Calculated properties

With r2SCAN+U, we obtain for Mn$_2$Sr$_7$O$_{11}$ [I4/mmm] a density of 5.24 g/cm³ and an energy above competing phases of 30 meV/atom.

Calculations on Cs2AgBiCl6 double perovskite [Fm-3m] with r2SCAN+rVV10 yield an energy of formation of -1.6 eV/atom.

Calculations on SiBO3F [P21] with r2SCAN+rVV10 yield a density of 2.81 g/cm³ and a cohesive energy of 6.28 eV/atom.

Calculations on V$_2$LiI$_6$ [Fdd2] with r2SCAN+rVV10 yield a largest atomic moment of 2.37 μB, a magnetisation of 0.20 T, a size of the spin polarisation at Fermi level of 100 % and a lead of parallel spins over the best other order of 8.9 meV per magnetic atom.

With r2SCAN, we obtain for PbSc$_2$ [P4/nmm] a volume of 24 Å³/atom.

Calculations on CaNaKBr$_4$ [Imma] with r2SCAN+rVV10 yield a net moment of 0.0 μB/atom.

Calculations on VMnF$_6$ [R$\bar{3}$] with r2SCAN yield a computed least direct gap of 0.39 eV.

With PBEsol with Hubbard-I f levels, we obtain for WUC$_2$ [Pnma] a computed gap in the Hubbard-I limit, where it is zero or a 4f level sets it of 0.0 eV.